DFT results

| Formula | Symmetry | System | Functional | Remark | Result |
|---|---|---|---|---|---|
| TiGeO4 | I41/a | (001) surface, 5.1 Å film | LDA | doubtful: it includes the strain energy of another functional's geometry | surface energy 1.01 J/m² |
| CrB-type NbB | - | B-site N, 1/14 substitution | r2SCAN+SOC | doubtful: it includes the strain energy of another functional's geometry | substitution energy 1.84 eV |
| Ti3W3Al2C4 | P-3m1 | - | LDA | - | density of states within about 0.4 eV of the Fermi level 0.418 states/eV per atom |
| trigonal Ti2ZrC3 | P-3m1, No. 164 | - | GGA-PBE | - | density of states within about 0.4 eV of the Fermi level 0.163 states/eV per atom |
| cubic Th3Na | Pm-3m, No. 221 | (111) slab, slab thickness = 8.6 Å | r²SCAN | - | mean distance to the nearest neighbour 3.445 Å; distance between the film's outermost nuclei 6.801 Å; shortest distance between two atoms 3.400 Å |
| Hf2ZrSe6 | P-3m1 | Sc substituting for Zr, 1 in 4 | PBE+D3(BJ) | - | lattice constant a 3.726 Å; lattice constant c 17.96 Å; mean distance from the doped site to its 6 nearest neighbours 2.676 Å; change in volume per atom -1.191 % |
| orthorhombic WHfO4 | Cmmm, No. 65 | - | GGA-PBEsol | - | volume 11.8 Å³ per atom |
| hexagonal WTaS2Se2 | P-6m2, No. 187 | Se-site P, 1/8 substitution | r2SCAN+rVV10 | doubtful: the cells may differ in a second way, such as a distortion that only some of them made, so their differences needn't come from the stated change | density of states within about 0.4 eV of the Fermi level 0.421 states/eV per atom |
| alumotantite (TaAlO4) | - | (010) slab, slab thickness = 11.3 Å | GGA-PBEsol | - | electron affinity 3.71 eV |
| FeB-type PtY | Pnma, No. 62 | (001) slab, slab thickness = 11.0 Å | r²SCAN | - | work function 3.25 eV |
| rhombohedral NiCoSi4 | R-3m, No. 166 | (11-20) slab, slab thickness = 5.7 Å | GGA-PBEsol | - | surface energy 1.86 J/m² |
| monoclinic Cd2SSe | Cm, No. 8 | neutral S self-interstitial, 36-atom simulation cell, with respect to the elemental phases | GGA-PBEsol | - | formation energy 1.14 eV |
| C | Ia-3 | (001) surface, 8.9 Å film, hydrogen-capped | r²SCAN | - | ionization potential 3.51 eV |
| Fe3Co | Cmmm | - | r²SCAN | doubtful: it includes the strain energy of another functional's geometry | formation energy -0.09 eV per atom |
| monoclinic NaSb | P21/c, No. 14 | neutral Na antisite on the Sb site (site 2 of 2), Sb-rich limit, 32-atom supercell | r2SCAN+D4 | doubtful: it includes the strain energy of another functional's geometry | formation energy 1.52 eV |
| tetragonal ZrHfGe2O8 | I-4, No. 82 | - | MACE-MPA-0 (machine-learned potential) | - | shear modulus (Hill average) 90.44 GPa; Young's modulus (Hill average) 237.3 GPa; elastic constant C11 388.6 GPa; elastic constant C12 148.1 GPa; elastic constant C13 135.1 GPa; elastic constant C33 297.2 GPa |